SrPdAgSb2 (P4/nmm) by r2SCAN meta-GGA → ε′(633 nm) -1.5, imaginary part of the dielectric constant at a wavelength of 633 nm 5.4
LaCu4Ga (Cmmm) by r2SCAN meta-GGA → ε′(633 nm) -10, imaginary part of the dielectric constant at a wavelength of 633 nm 9.9
Zr2Pt2Au (P4/mbm) by r2SCAN meta-GGA → ε′(633 nm) 1.0, imaginary part of the dielectric constant at a wavelength of 633 nm 14
Nb5Mo4Zn (P4/mmm) by r2SCAN meta-GGA → ε′(633 nm) -4.7, imaginary part of the dielectric constant at a wavelength of 633 nm 29
Zr3PtP (Cmcm) by r2SCAN meta-GGA → ε′(633 nm) -5.4, imaginary part of the dielectric constant at a wavelength of 633 nm 21
CuTi4S8 (R-3m) by r2SCAN meta-GGA → ε′(633 nm) 6.9, imaginary part of the dielectric constant at a wavelength of 633 nm 11
PaFeAsN (P4/nmm) by r2SCAN meta-GGA → ε′(633 nm) 0.04, imaginary part of the dielectric constant at a wavelength of 633 nm 17
Sc2Cu3Zn (P63/mmc) by r2SCAN meta-GGA → ε′(633 nm) -4.8, imaginary part of the dielectric constant at a wavelength of 633 nm 15
SrZn3Sn2 (C2/m) by r2SCAN meta-GGA → ε′(633 nm) 4.2, imaginary part of the dielectric constant at a wavelength of 633 nm 32
Ba3(CN2)2 (Immm) by r2SCAN meta-GGA → ε′(633 nm) -1.9, imaginary part of the dielectric constant at a wavelength of 633 nm 8.6
Ca2IrZnN (P4/mmm) by r2SCAN meta-GGA → ε′(633 nm) -7.7, imaginary part of the dielectric constant at a wavelength of 633 nm 12
La2IrInC (P4/mmm) by r2SCAN meta-GGA → ε′(633 nm) -7.6, imaginary part of the dielectric constant at a wavelength of 633 nm 16
Mg2Ni5Si4 (Fmmm) by r2SCAN meta-GGA → ε′(633 nm) -2.4, imaginary part of the dielectric constant at a wavelength of 633 nm 15
CaMgIn (I4/mmm) by r2SCAN meta-GGA → ε′(633 nm) -6.7, imaginary part of the dielectric constant at a wavelength of 633 nm 13
BaAgSi (Immm) by r2SCAN meta-GGA → ε′(633 nm) -3.7, imaginary part of the dielectric constant at a wavelength of 633 nm 9.1
NiRhP (P4/nmm) by r2SCAN meta-GGA → ε′(633 nm) 8.6, imaginary part of the dielectric constant at a wavelength of 633 nm 20
Hf2In (P6_3/mmc) by r2SCAN meta-GGA → ε′(633 nm) 5.4, imaginary part of the dielectric constant at a wavelength of 633 nm 17
TbNi12B6 (R-3m) by r2SCAN meta-GGA → ε′(633 nm) -5.4, imaginary part of the dielectric constant at a wavelength of 633 nm 17
Ca2Sn (P63/mmc) by r2SCAN meta-GGA → ε′(633 nm) 17, imaginary part of the dielectric constant at a wavelength of 633 nm 26
LaTiPd6 (P4/mmm) by r2SCAN meta-GGA → ε′(633 nm) 3.0, imaginary part of the dielectric constant at a wavelength of 633 nm 34
TaRh3Al2 (P4/mmm) by r2SCAN meta-GGA → ε′(633 nm) 1.4, imaginary part of the dielectric constant at a wavelength of 633 nm 21
Y3Ni2Cu (P4/mmm) by r2SCAN meta-GGA → ε′(633 nm) -2.5, imaginary part of the dielectric constant at a wavelength of 633 nm 8.3
Zr4NiGa (I422) by r2SCAN meta-GGA → ε′(633 nm) -5.3, imaginary part of the dielectric constant at a wavelength of 633 nm 17
BaNi4As2 (Cmmm) by r2SCAN meta-GGA → ε′(633 nm) -3.5, imaginary part of the dielectric constant at a wavelength of 633 nm 16